GGA-PBEsol predicts that the (11-20) surface of TaCoNiSi3 (R3m) (7.7 Å film) has an electron work function of 4.59 eV. LDA gives a neutral S-on-Te antisite (S$_{\mathrm{Te}}$) (site 2 of 3) in Nb$_{2}$W$_{2}$S$_{5}$Te$_{3}$ (P3m1, trigonal) (36-atom supercell) an electronic density of states near the Fermi level (within about 0.4 eV) of 0.453 states/eV per atom. HSE gives Cd2Zn2Hg2S5Te (P1) a mass density of 5.760 g cm⁻³, an average nearest-neighbour interatomic distance of 2.464 angstrom, a unit cell dimension a of 6.769 angstrom, a unit-cell parameter b of 7.123 angstrom, a unit-cell edge length c of 7.190 angstrom and a Zn–neighbour distance averaged over the 4 closest atoms of 2.439 angstrom. GGA-PBEsol predicts that NbV$_{5}$Ni$_{2}$ (P-4m2, tetragonal) has a mean atomic volume of 12.9 Å³/atom. HSE predicts that the InAl$_{2}$As$_{3}$(010) surface (Cc, monoclinic) (d$_{slab}$ = 12.3 Å) has a computed smallest direct gap of 2.154 eV. HSE06+D3(BJ) gives a neutral In vacancy (site 2 of 2) in In2Ga2S3Se (R3m) (32-atom cell, from the pure elements) (remark: doubtful: it includes the strain energy of another functional's geometry) a defect formation enthalpy ΔH$_{f}$ of 3.38 eV. MS1 predicts that B incorporated on the N sublattice (B$_{\mathrm{N}}$) in CaNiCN (P4/nmm, tetragonal) (substitution level 1/8) (remark: doubtful: it includes the strain energy of another functional's geometry) has a substitution energy of 3.12 eV. r²SCAN predicts that RbKMn2F6 (I-42m) (remark: not the ground state) has a net magnetic moment μ of 1.00 μB per atom.